First-principles data

We ran r2SCAN+rVV10 on cubic PtSbAs (P2$_1$3) and found that its bulk elastic modulus is 138 GPa.